Computed values

Q: What does r2SCAN+rVV10 give for amorphous Se46Sb34As20 (remark: a learned potential made the glass)?
A: The mean Born effective charge (BEC) on arsenic atoms is 0.20 e, the mean Born effective charge (BEC) on antimony atoms is 2.74 e and the mean Born effective charge (BEC) on selenium atoms is -2.11 e.

Task: estimate the r2SCAN+rVV10 result for amorphous Al2O3-HfO2 (molar ratio 36.1:63.9) (remark: a learned potential made the glass).
Answer: mean Born effective charge (BEC) on aluminum atoms 2.93 e, mean Born effective charge (BEC) on hafnium atoms 4.72 e and mean Born effective charge (BEC) on oxygen atoms -2.17 e

Task: estimate the r2SCAN+rVV10 result for amorphous Ta2O5-La2O3 (molar ratio 76:24) (remark: a learned potential made the glass).
Answer: mean Born effective charge (BEC) on lanthanum atoms 4.45 e, mean Born effective charge (BEC) on oxygen atoms -2.48 e and mean Born effective charge (BEC) on tantalum atoms 5.97 e

Task: estimate the r2SCAN+rVV10 result for amorphous Al2O3-ZrO2-HfO2 (molar ratio 29.9:49.4:20.8) (remark: a learned potential made the glass).
Answer: mean Born effective charge (BEC) on aluminum atoms 2.98 e, mean Born effective charge (BEC) on hafnium atoms 4.83 e, mean Born effective charge (BEC) on oxygen atoms -2.28 e and mean Born effective charge (BEC) on zirconium atoms 4.97 e

Task: estimate the r2SCAN+rVV10 result for amorphous S78Sb22 (remark: a learned potential made the glass).
Answer: mean Born effective charge (BEC) on sulfur atoms -0.85 e and mean Born effective charge (BEC) on antimony atoms 3.02 e

Task: estimate the r2SCAN+rVV10 result for amorphous Al2O3-HfO2 (molar ratio 38.9:61.1) (remark: a learned potential made the glass).
Answer: mean Born effective charge (BEC) on aluminum atoms 2.94 e, mean Born effective charge (BEC) on hafnium atoms 4.69 e and mean Born effective charge (BEC) on oxygen atoms -2.16 e

Task: estimate the r2SCAN+rVV10 result for amorphous Si55Y36Ca9 oxide (remark: a learned potential made the glass).
Answer: mean Born effective charge (BEC) on calcium atoms 2.43 e, mean Born effective charge (BEC) on oxygen atoms -1.89 e, mean Born effective charge (BEC) on silicon atoms 3.15 e and mean Born effective charge (BEC) on yttrium atoms 3.65 e

Task: estimate the r2SCAN+rVV10 result for amorphous Si0.87Al0.13O1.77N0.11 (remark: a learned potential made the glass).
Answer: mean Born effective charge (BEC) on aluminum atoms 2.66 e, mean Born effective charge (BEC) on nitrogen atoms -1.92 e, mean Born effective charge (BEC) on oxygen atoms -1.65 e and mean Born effective charge (BEC) on silicon atoms 3.20 e

Q: What does r2SCAN+rVV10 give for amorphous Al2O3-CaO-B2O3-SiO2 (molar ratio 48.8:27.2:11.2:12.8) (remark: a learned potential made the glass)?
A: The mean Born effective charge (BEC) on aluminum atoms is 2.67 e, the mean Born effective charge (BEC) on boron atoms is 2.13 e, the mean Born effective charge (BEC) on calcium atoms is 2.36 e, the mean Born effective charge (BEC) on oxygen atoms is -1.77 e and the mean Born effective charge (BEC) on silicon atoms is 3.03 e.

Task: estimate the r2SCAN+rVV10 result for amorphous BaO-TiO2-TeO2 (molar ratio 34:7:59) (remark: a learned potential made the glass).
Answer: mean Born effective charge (BEC) on barium atoms 2.82 e, mean Born effective charge (BEC) on oxygen atoms -1.99 e, mean Born effective charge (BEC) on tellurium atoms 3.48 e and mean Born effective charge (BEC) on titanium atoms 4.23 e

Task: estimate the r2SCAN+rVV10 result for amorphous La2O3-GeO2-TiO2-Ta2O5 (molar ratio 20.1:35.1:35.1:9.7) (remark: a learned potential made the glass).
Answer: mean Born effective charge (BEC) on germanium atoms 3.61 e, mean Born effective charge (BEC) on lanthanum atoms 4.37 e, mean Born effective charge (BEC) on oxygen atoms -2.31 e, mean Born effective charge (BEC) on tantalum atoms 5.62 e and mean Born effective charge (BEC) on titanium atoms 4.63 e

Q: What does r2SCAN+rVV10 give for amorphous SnO2-In2O3-MgO (molar ratio 65.9:13.6:20.5) (remark: a learned potential made the glass)?
A: The mean Born effective charge (BEC) on indium atoms is 3.29 e, the mean Born effective charge (BEC) on magnesium atoms is 2.14 e, the mean Born effective charge (BEC) on oxygen atoms is -2.06 e and the mean Born effective charge (BEC) on tin atoms is 4.03 e.

Task: estimate the r2SCAN+rVV10 result for amorphous Ge42Te36Si22 (remark: a learned potential made the glass).
Answer: mean Born effective charge (BEC) on germanium atoms 1.00 e, mean Born effective charge (BEC) on silicon atoms 0.71 e and mean Born effective charge (BEC) on tellurium atoms -1.60 e

Q: What does r2SCAN+rVV10 give for amorphous ZrO2-Y2O3 (molar ratio 86.4:13.6) (remark: a learned potential made the glass)?
A: The mean Born effective charge (BEC) on oxygen atoms is -2.55 e, the mean Born effective charge (BEC) on yttrium atoms is 3.94 e and the mean Born effective charge (BEC) on zirconium atoms is 5.05 e.

Task: estimate the r2SCAN+rVV10 result for amorphous ZrO2-HfO2-La2O3-TiO2 (molar ratio 40:28.6:14.3:17.1) (remark: a learned potential made the glass).
Answer: mean Born effective charge (BEC) on hafnium atoms 4.94 e, mean Born effective charge (BEC) on lanthanum atoms 4.28 e, mean Born effective charge (BEC) on oxygen atoms -2.54 e, mean Born effective charge (BEC) on titanium atoms 4.61 e and mean Born effective charge (BEC) on zirconium atoms 5.02 e

Q: What does r2SCAN+rVV10 give for amorphous HfO2-Ta2O5 (molar ratio 78.8:21.2) (remark: a learned potential made the glass)?
A: The mean Born effective charge (BEC) on hafnium atoms is 5.16 e, the mean Born effective charge (BEC) on oxygen atoms is -2.49 e and the mean Born effective charge (BEC) on tantalum atoms is 5.91 e.

Q: What does r2SCAN+rVV10 give for amorphous Al0.6La0.4O0.69N0.54 (remark: a learned potential made the glass)?
A: The mean Born effective charge (BEC) on aluminum atoms is 2.50 e, the mean Born effective charge (BEC) on lanthanum atoms is 3.99 e, the mean Born effective charge (BEC) on nitrogen atoms is -2.70 e and the mean Born effective charge (BEC) on oxygen atoms is -2.39 e.

Task: estimate the r2SCAN+rVV10 result for amorphous Se49Ga26Ge25 (remark: a learned potential made the glass).
Answer: mean Born effective charge (BEC) on gallium atoms 2.48 e, mean Born effective charge (BEC) on germanium atoms 1.42 e and mean Born effective charge (BEC) on selenium atoms -2.04 e

Task: estimate the r2SCAN+rVV10 result for amorphous As49Te51 (remark: a learned potential made the glass).
Answer: mean Born effective charge (BEC) on arsenic atoms 0.69 e and mean Born effective charge (BEC) on tellurium atoms -0.66 e

Task: estimate the r2SCAN+rVV10 result for amorphous Ta2O5-HfO2-Sc2O3 (molar ratio 70.8:23:6.2) (remark: a learned potential made the glass).
Answer: mean Born effective charge (BEC) on hafnium atoms 5.33 e, mean Born effective charge (BEC) on oxygen atoms -2.46 e, mean Born effective charge (BEC) on scandium atoms 3.96 e and mean Born effective charge (BEC) on tantalum atoms 6.06 e

Task: estimate the r2SCAN+rVV10 result for amorphous B27N27H24Si22 at 2.616 g/cm³ (remark: a learned potential made the glass; the glass is under strong stress).
Answer: mean Born effective charge (BEC) on boron atoms 0.67 e, mean Born effective charge (BEC) on hydrogen atoms -0.30 e, mean Born effective charge (BEC) on nitrogen atoms -2.57 e and mean Born effective charge (BEC) on silicon atoms 2.60 e

Task: estimate the r2SCAN+rVV10 result for amorphous Zr0.79La0.21O1.6N0.2 (remark: a learned potential made the glass).
Answer: mean Born effective charge (BEC) on lanthanum atoms 4.36 e, mean Born effective charge (BEC) on nitrogen atoms -3.26 e, mean Born effective charge (BEC) on oxygen atoms -2.66 e and mean Born effective charge (BEC) on zirconium atoms 5.04 e

Q: What does r2SCAN+rVV10 give for amorphous Ga2O3-GeO2-SiO2 (molar ratio 35.1:37.8:27) (remark: a learned potential made the glass)?
A: The mean Born effective charge (BEC) on gallium atoms is 2.89 e, the mean Born effective charge (BEC) on germanium atoms is 3.34 e, the mean Born effective charge (BEC) on oxygen atoms is -1.78 e and the mean Born effective charge (BEC) on silicon atoms is 3.28 e.

Task: estimate the r2SCAN+rVV10 result for amorphous SiO2-La2O3-Nb2O5-Bi2O3 (molar ratio 60.1:16.8:13.3:9.8) (remark: a learned potential made the glass).
Answer: mean Born effective charge (BEC) on bismuth atoms 3.92 e, mean Born effective charge (BEC) on lanthanum atoms 4.19 e, mean Born effective charge (BEC) on niobium atoms 5.25 e, mean Born effective charge (BEC) on oxygen atoms -2.11 e and mean Born effective charge (BEC) on silicon atoms 3.41 e

Task: estimate the r2SCAN+rVV10 result for amorphous TiO2-Lu2O3-ZrO2 (molar ratio 60:25:15) (remark: a learned potential made the glass).
Answer: mean Born effective charge (BEC) on lutetium atoms 3.90 e, mean Born effective charge (BEC) on oxygen atoms -2.48 e, mean Born effective charge (BEC) on titanium atoms 4.77 e and mean Born effective charge (BEC) on zirconium atoms 5.21 e

Q: What does r2SCAN+rVV10 give for amorphous In2O3-doped SnO2 (22 mol% In2O3) (remark: a learned potential made the glass)?
A: The mean Born effective charge (BEC) on indium atoms is 3.36 e, the mean Born effective charge (BEC) on oxygen atoms is -2.10 e and the mean Born effective charge (BEC) on tin atoms is 4.06 e.

Q: What does r2SCAN+rVV10 give for amorphous Ta2O5-ZrO2-GeO2 (molar ratio 25:50:25) (remark: a learned potential made the glass)?
A: The mean Born effective charge (BEC) on germanium atoms is 3.82 e, the mean Born effective charge (BEC) on oxygen atoms is -2.38 e, the mean Born effective charge (BEC) on tantalum atoms is 5.88 e and the mean Born effective charge (BEC) on zirconium atoms is 5.29 e.

Task: estimate the r2SCAN+rVV10 result for amorphous In2O3-Ga2O3-ZrO2 (molar ratio 34.9:23.8:41.3) (remark: a learned potential made the glass).
Answer: mean Born effective charge (BEC) on gallium atoms 3.02 e, mean Born effective charge (BEC) on indium atoms 3.34 e, mean Born effective charge (BEC) on oxygen atoms -2.24 e and mean Born effective charge (BEC) on zirconium atoms 4.91 e

Task: estimate the r2SCAN+rVV10 result for amorphous Si61Ca39 oxynitride with 45% N (remark: a learned potential made the glass).
Answer: mean Born effective charge (BEC) on calcium atoms 2.39 e, mean Born effective charge (BEC) on nitrogen atoms -2.29 e, mean Born effective charge (BEC) on oxygen atoms -1.97 e and mean Born effective charge (BEC) on silicon atoms 3.03 e

Q: What does r2SCAN+rVV10 give for amorphous Si62Ca38 oxynitride with 22% N (remark: a learned potential made the glass)?
A: The mean Born effective charge (BEC) on calcium atoms is 2.36 e, the mean Born effective charge (BEC) on nitrogen atoms is -2.13 e, the mean Born effective charge (BEC) on oxygen atoms is -1.85 e and the mean Born effective charge (BEC) on silicon atoms is 3.06 e.

Task: estimate the r2SCAN+rVV10 result for amorphous Si85Ti15 oxide (remark: a learned potential made the glass).
Answer: mean Born effective charge (BEC) on oxygen atoms -1.70 e, mean Born effective charge (BEC) on silicon atoms 3.35 e and mean Born effective charge (BEC) on titanium atoms 3.68 e

Q: What does r2SCAN+rVV10 give for amorphous Hf88Al12 oxynitride with 50% N (remark: a learned potential made the glass)?
A: The mean Born effective charge (BEC) on aluminum atoms is 3.05 e, the mean Born effective charge (BEC) on hafnium atoms is 4.82 e, the mean Born effective charge (BEC) on nitrogen atoms is -3.28 e and the mean Born effective charge (BEC) on oxygen atoms is -2.66 e.